DFT results

Measurements on Pb0.75Bi0.25 (alloy, amorphous) find an electron–phonon coupling constant of 2.7 (film, tunnelling, superconducting tunneling).
Task: estimate the linear response in PBEsol result for cubic BiPb<sub>3</sub> in No. 221 (mu star: 0.09).
Answer: electron-phonon mass enhancement parameter λ 1.52